With DD-PBE0, we obtain for interstitial H in amorphous In-Ga-Mg oxide (In:Ga:Mg = 1:1:1) (154-atom sample no. 1, Fermi level at the conduction band minimum, against ½H2) (remark: a learned potential made the glass; not checked against measurements; includes a lasting rearrangement of the glass) a formation energy of a hydroxyl with two nearby trapped electrons at the most stable site in charge state -1 of -1.23 eV.